| Crystal | System | Theory | Remark | Result |
|---|---|---|---|---|
| amorphous SiO2 with 4.1 OH/nm² | reaction O-H* + HfCp(OMe)3 → O-Hf(C5H5)(OMe)2* + MeOH (HfCp(OMe)3 = (cyclopentadienyl)trimethoxohafnium) at a full inhibitor layer of (dimethylamino)trimethylsilane (bound by SiMe3(NMe2) + H* → SiC3H9* + C2H7N; 2.8 per nm²), less one molecule per cell,, 1.45 nm² cell | HSE06-D3(BJ)//r²SCAN+rVV10 | not checked against measurements; one patch of a glass that a learned potential made; the slab has a lower form | TS energy relative to separated reactants -0.58 eV; activation barrier relative to the adsorbed state 0.19 eV; change in transition-state energy due to the inhibitor (inhibited − uninhibited, most favorable site on each) 0.59 eV; energy of the adsorbed products relative to the separated reactants -1.17 eV; net reaction energy with reactants and products at infinite separation -0.63 eV |
| pristine TiN(100) | reaction MoOCl4 → MoOCl3* + Cl* at a full inhibitor layer of butanethiol (bound by BuSH → C4H9S* + ½ H2; 5.6 per nm²), 1.78 nm² cell | r²SCAN+rVV10 | not checked against measurements; from a constrained structure, not a true saddle; its electronic state is in doubt; the inhibitors move aside, over an unknown barrier; the reference layer relaxed to a lower form | TS energy relative to separated reactants 1.17 eV; change in transition-state energy due to the inhibitor (inhibited − uninhibited, most favorable site on each) 6.62 eV |
| clean molybdenum (110) surface | reaction [C4H9S]* + MoCp2H2 → H* + [C4H9S]MoH(C5H5)2 (MoCp2H2 = bis(cyclopentadienyl)dihydridomolybdenum) at a full inhibitor layer of butanethiol (bound by BuSH → C4H9S* + ½ H2; 5.9 per nm²), 1.54 nm² cell | r²SCAN+rVV10 | not checked against measurements; a higher saddle may lie on the way; other bonds change too; the top may be a constrained point on the way into the layer | TS energy relative to separated reactants 4.87 eV |
| amorphous HfO2 with 6.7 OH/nm² | reaction [C5H13O2Si]* + HfCp(NMe2)3 → NMe2* + [C5H13O2Si]Hf(C5H5)(NMe2)2* (HfCp(NMe2)3 = (cyclopentadienyl)tris(dimethylamido)hafnium) at a full inhibitor layer of trimethoxy(propyl)silane (bound by Si(nPr)(OMe)3 + H* → SiC5H13O2* + CH4O; 2.5 per nm²), 1.19 nm² cell | rev-vdW-DF2//r²SCAN+rVV10 | not checked against measurements; from a constrained structure, not a true saddle; one patch of a glass that a learned potential made | TS energy relative to separated reactants 2.71 eV; activation barrier relative to the adsorbed state 3.32 eV |
| bare W(110) | reaction C6H6N* + H2 → aniline + H* at a full inhibitor layer of aniline (bound by aniline → C6H6N* + ½ H2; 2.0 per nm²), 1.48 nm² cell | RPBE//r²SCAN+rVV10 | r2SCAN+rVV10 missed its lab check on layers' densities and losses; a barrierless path may exist; the saddle covers only part of the step | TS energy relative to separated reactants 0.22 eV; largest barrier from any local minimum along the path 1.10 eV |
| clean ruthenium (0001) surface | reaction HfCp(NMe2)3 → Hf(C5H5)(NMe2)2* + NMe2* (HfCp(NMe2)3 = (cyclopentadienyl)tris(dimethylamido)hafnium) at a full inhibitor layer of butylphosphonic acid (bound by BuPO3H2 → PC4H10O3* + ½ H2; 5.7 per nm²), 1.57 nm² cell | optB88-vdW//r²SCAN+rVV10 | not checked against measurements; a surface atom is drawn up, over an unknown barrier; the reference layer relaxed to a lower form; the top may be a constrained point on the way into the layer | TS energy relative to separated reactants 5.62 eV; change in transition-state energy due to the inhibitor (inhibited − uninhibited, most favorable site on each) 7.33 eV |
| amorphous Al2O3 with 7.2 OH/nm² | reaction OH* + tBuCOOH → O2CtBu* + H2O (tBuCOOH = pivalic acid), 1.11 nm² cell | r²SCAN+rVV10 | this method missed its lab check on barriers; one patch of a glass that a learned potential made; the slab has a lower form | TS energy relative to separated reactants -1.26 eV |
| NH2/NH-terminated amorphous Si3N4 (4.3 NH2/nm², 4.3 NH/nm²) | reaction [C5H7O2]* + Mo(NMe2)4 → NMe2* + [C5H7O2]Mo(NMe2)3 (Mo(NMe2)4 = tetrakis(dimethylamido)molybdenum) at a full inhibitor layer of acetylacetone (enol) (bound by Hacac + NH2* → C5H7O2* + NH3; 3.4 per nm²), less one molecule per cell,, 1.16 nm² cell | HSE06-D3(BJ)//r²SCAN+rVV10 | not checked against measurements; from a constrained structure, not a true saddle; its edge-sharing tetrahedra may be unusually reactive; one patch of a glass that a learned potential made; the slab has a lower form | TS energy relative to separated reactants 3.72 eV; activation barrier relative to the adsorbed state 4.27 eV |
| clean copper (111) surface | reaction [C11H19O2]* + Hf(NMe2)4 → NMe2* + [C11H19O2]Hf(NMe2)3* (Hf(NMe2)4 = tetrakis(dimethylamido)hafnium) at a full inhibitor layer of 2,2,6,6-tetramethyl-3,5-heptanedione (enol) (bound by Hthd → C11H19O2* + ½ H2; 1.3 per nm²), 1.48 nm² cell | rev-vdW-DF2//r²SCAN+rVV10 | not checked against measurements; an unconfirmed saddle | TS energy relative to separated reactants -1.18 eV |